DFT results

At the HSE level, Au₃PdTa₂ (P4mm) shows a DOS within ~0.2 eV of EF of 0.393 states/eV per atom.
At the HSE level, AlIn₄As₄Sb (R3m) shows a calculated Eg^dir of 0.487 eV and an orientationally averaged effective hole mass (harmonic average) of 0.092 m_e.